Calculated properties

zinc-blende BP in F-43m, No. 216, interstitial Si, charge state q = 0 / HSE06 (partly with r2SCAN force constants) + T-matrix (remark: not checked against measurements; from a small supercell, whose images affect the defect strongly) / resonance frequency for phonon scattering 4.9 THz
interstitial O2 in a-InGaZnO with In:Ga:Zn = 2:1:2, void-adjacent site, q = 0 geometry: triplet O2, d(O–In) = 2.57 Å, no metal bond on the second O / DD-PBE0 (remark: a learned potential made the glass; not checked against measurements, and a related check on crystals missed; one site in one model) / effective correlation energy U 0.50 eV
cubic MgO in Fm-3m, No. 225, 1/2[110](001) slip, interplanar spacing 2.10 Å at the slip plane / r²SCAN / modulus of the Burgers vector for this slip 2.973 angstrom
4H-SiC in P6_3mc, No. 186, substitutional F impurity at the C site, 4H polytype, charge 0, spin 1/2, on the quasi-cubic site of C, about Cs symmetry, nucleus: Si with 3 C at 1.83 to 1.85 Å, with the most spin / HSE / Voronoi spin population of the atom 0.368 electrons / l = 0 projected spin population in the atom's PAW sphere 0.015 electrons / p contribution to the site's PAW-sphere spin magnetisation 0.160 electrons / integrated d spin density inside the atomic PAW sphere 0.010 electrons
additional Cl atom in a-Ti42Si8N50, in one cell, at the highest saddle of the easiest endless path, with nearby atoms Si 2.08, Ti 2.35, Ti 2.67, Ti 2.73 Å away / r²SCAN (remark: a learned potential made the glass; no mode is imaginary here, as the unstable one also moves the host) / vibrational frequency ν_min of Cl (lowest of 3 modes, fixed host) 185 cm⁻¹ / ν_2 of Cl (fixed host, ν_1 ≤ ν_2 ≤ ν_3) 311 cm⁻¹ / highest of the three Cl vibrational frequencies with host atoms fixed 385 cm⁻¹
reaction cyclo[C(CCH)CCHCHCH]* → cyclo[C(C)CCHCHCH]* + CH* on Al/Ni-terminated NiAl(110) / rev-vdW-DF2 (remark: not checked against measurements) / ΔE of reaction with adsorbates at infinite separation 0.63 eV
HCl adsorbed on bare β-Si3N4(10-10), coverage 0.76 per nm², reacted: split into Cl (on Si) and H (on N), 1 Cl-H bond opened / RPBE-D3//r2SCAN+rVV10 (remark: not checked against measurements; other products may be lower) / reaction energy for chemisorption from the gas, with reaction at the surface (negative = exothermic) -3.91 eV
third intermediate in the aqueous cleavage of the Si-N bond of Si(OH)3-NHSiH3 (a cluster model of silicon nitride) by water (helped by NH3), 3 further explicit waters, etchant at 1 mol/L, associative path; at this point: adduct / ωB97M-V/SMD//B3LYP-D4 / Si–N(leaving group) Wiberg bond index 0.37 / IAO charge on the central Si atom 1.85 e / intrinsic atomic orbital (IAO) charge of the departing nitrogen -0.93 e
monoclinic HfO2, substitutional Mg impurity at the Hf site / DD-RSH-CAM / (0/2−) thermodynamic transition level above the valence band edge 2.05 eV / (0/2−) thermodynamic transition level below the conduction band edge 4.73 eV
amorphous ternary oxide containing gallium and zinc in a mole ratio of 1 to 5, Zn atom (neighbours O at 1.87, 1.94, 2.00 and 2.07 Å; nearest metal Zn at 3.02 Å; 2.45 Å from the defect) at interstitial H (charge +1; as a hydroxyl; nearest metals Zn at 2.3 Å, Zn at 2.4 Å, Zn at 2.5 Å, Zn at 2.7 Å and Zn at 3.0 Å) / r2SCAN ΔSCF (remark: not checked against measurements; a learned potential made the glass; without the cell's charged background, about 0.2 eV higher per unit of positive charge) / zinc 2p core-level binding energy minus its mean value in the film without defects -0.14 eV
non-crystalline TiO2 with 4.1 surface OH groups per square nanometer, tricarbonyl(trimethylenemethane)ruthenium adsorbed on a full inhibitor layer of acetic acid (bound by AcOH + OH* → C2H3O2* + H2O; 4.1 per nm²), 1.46 nm² of surface per supercell / r2SCAN+rVV10 (remark: one patch of a glass that a learned potential made) / nearest-neighbor distance from the molecule's O to surface Ti 3.41 angstrom / height of the precursor's Ru relative to the undisturbed layer's topmost non-H atom -0.1 angstrom / net QTAIM (Bader) charge of the adsorbed species 0.00 e
Al in place of one Si atom 4.5 Å below the Si-terminated hexagonal MoSi2(10-11) surface / BEEF-vdW on rescaled rev-vdW-DF2 geometries (remark: the same calculation in rev-vdW-DF2 missed its lab check on pure metals) / substitution energy E_sub (Al on the Si site, elemental solid reference states) 0.08 eV